{"compound": "Br6NiRb2Sn", "space_group": "Fm-3m", "method": "r²SCAN+U+rVV10", "energy offset ΔE to the next same-spin valence band [eV]": 0.55}
{"compound": "Ti8ZnC4", "space_group": "C2/m", "method": "r2SCAN", "cell volume per atom [Å³ per atom]": 13.4}
{"compound": "NiSr", "space_group": "P6_3/mmc", "method": "r²SCAN+rVV10", "formation energy from the elements [eV atom⁻¹]": -0.01}
{"compound": "La3Co3Sn", "space_group": "P63/m", "method": "r2SCAN", "N(EF) [per eV per atom]": 0.73}
{"compound": "AuS3Sb", "space_group": "P2_1/c", "method": "r²SCAN+rVV10", "dNN(Au–S) [Å]": 2.34, "dNN(Sb–S) [Å]": 2.46}
{"compound": "AgF4Pd", "space_group": "P2_1/c", "method": "r2SCAN", "m*_DOS (electrons) [mₑ]": 2.8, "electron effective density of states (Nc) at 300 K [cm⁻³]": 1.2e+20, "energy of the next same-spin conduction band above the lowest conduction band [eV]": 0.00, "mh [mₑ]": 3.6, "hole density-of-states effective mass [mₑ]": 4.4, "effective density of states for holes at T = 300 K [cm⁻³]": 2.3e+20}
{"compound": "orthorhombic ITl", "method": "r²SCAN+rVV10", "electron effective mass m* [mₑ]": 0.28}
{"compound": "AgIn3La2Zn4", "space_group": "P-4m2", "method": "r2SCAN", "occupation n_3d per Zn atom": 10, "band center ε_3d − EF of occupied Zn states [eV]": -7.43, "occupation n_5s per In atom": 1.4, "band center ε_5s − EF of occupied In states [eV]": -5.85, "occupation n_5p per In atom": 2.9, "band center ε_5p − EF of occupied In states [eV]": -2.30}
{"compound": "KAgPuTeSe2", "space_group": "P21/m", "method": "r²SCAN+rVV10", "net magnetization [μ_B/atom]": 0.71}
{"compound": "Rh2CoGa", "space_group": "Fm-3m", "method": "r²SCAN with spin–orbit coupling", "Rh orbital magnetic moment (spin quantization axis along a) [Bohr magnetons]": 0.019, "Co orbital magnetic moment (spin quantization axis along a) [Bohr magnetons]": 0.112}
{"compound": "Co2PdTe6", "space_group": "P-31m", "method": "r²SCAN+rVV10", "absorptive part of the interband relative permittivity at 0.5 eV": 39, "absorptive part of the interband relative permittivity at 0.75 eV": 28, "absorptive part of the interband relative permittivity at 1 eV": 30, "absorptive part of the interband relative permittivity at 1.25 eV": 25, "absorptive part of the interband relative permittivity at 1.5 eV": 25, "absorptive part of the interband relative permittivity at 2 eV": 22}
{"compound": "C10H8N6", "space_group": "P2_1", "method": "r²SCAN+rVV10", "shear modulus μ [GPa]": 7.4, "Young's modulus of elasticity [GPa]": 19.1, "Poisson's ratio σ": 0.30, "density ρ [g/cm^3]": 1.58, "bulk modulus [GPa]": 15.2, "universal elastic anisotropy index": 5.6}